Computed values

PBEsol gives Ca2Sc2Sb2P [I4/mmm, no. 139] a D(E) averaged from about 0.2 eV below to about 0.2 eV above EF of 0.669 states/eV per atom, a G_VRH of 31.94 GPa, a Young's modulus (Voigt–Reuss–Hill average) of 80.52 GPa, a C11 of 143.7 GPa, a C12 of 13.75 GPa and a C13 of 16.96 GPa. HSE12s predicts that Ca2Ni (010) [Pnma, no. 62] (slab thickness = 7.9 Å) has a D(E) averaged from about 0.2 eV below to about 0.2 eV above EF of 0.552 states/eV per atom. rev-vdW-DF2 gives HfPdAs (10-10) [P-62m, no. 189] (slab thickness = 17.2 Å) a D(E) averaged from about 0.2 eV below to about 0.2 eV above EF of 0.632 states/eV per atom. r2SCAN predicts that AuGa (11-20) [P63/mmc, no. 194] (slab thickness = 3.8 Å) has a D(E) averaged from about 0.2 eV below to about 0.2 eV above EF of 0.369 states/eV per atom.